First-principles data

Zn7Al2Sn2GeTe8 (P-4m2, no. 115) by hybrid DFT (HSE06) -> calculated Eg^dir 0.52 eV, calculated band gap with SOC 0.37 eV
TiO2 (P42/n, no. 86) by hybrid DFT (HSE06) -> calculated Eg^dir 5.15 eV; vs measured: TiO2 (anatase, I41/amd): smallest direct gap = 3.5 eV
In5Al7O18 (P-31m, no. 162) by hybrid DFT (HSE06) -> calculated Eg^dir 4.48 eV, ρ 5.56 g cm⁻³, E_hull (compound itself excluded from the hull) 46 meV atom⁻¹
Au2SnMoS6 (P1, no. 1) by r2SCAN+rVV10 -> calculated Eg^dir 0.65 eV
Li2CoP4O12 (P2/c, no. 13) by hybrid DFT (HSE06) -> calculated Eg^dir 5.05 eV, ρ 2.48 g cm⁻³, E_hull (compound itself excluded from the hull) 34 meV atom⁻¹
ZnAl2B2ON4 (P21, no. 4) by DFT (r2SCAN) -> calculated Eg^dir 1.88 eV
YAuF6 (P4212, no. 90) by DFT (r2SCAN) -> calculated Eg^dir 2.71 eV
Cs2Ba2OTe2 (I4/mmm, no. 139) by hybrid DFT (HSE06) -> calculated Eg^dir 3.37 eV, calculated band gap with SOC 3.12 eV